DFT results

PBEsol predicts that a (001)-oriented monoclinic WZnO4 surface (4.9 Å thick film) has a nearest-neighbor distance averaged over all atoms of 1.807 Å, a slab thickness d between the centres of the outermost atoms of 4.213 Å and a shortest interatomic distance of 1.785 Å.
r2SCAN gives the (11-20) surface of HfSe (space group P-6m2) (3.5 Å film) a nearest-neighbor distance averaged over all atoms of 2.708 Å, a slab thickness d between the centres of the outermost atoms of 2.667 Å and a shortest interatomic distance of 2.708 Å.
PBE+D3(BJ) gives a two-dimensional crystal of Sb2S3 (space group R-3m) (layer count 3) a nearest-neighbor distance averaged over all atoms of 2.702 Å, a thickness t measured between outermost atomic centres of 24.74 Å and a mean interlayer d-spacing of 9.122 Å.
PBE gives a (010)-oriented CuAgCs2O2 surface (space group C2/m) (8.9 Å thick film) a nearest-neighbor distance averaged over all atoms of 2.227 Å, a slab thickness d between the centres of the outermost atoms of 5.817 Å and a shortest interatomic distance of 1.829 Å.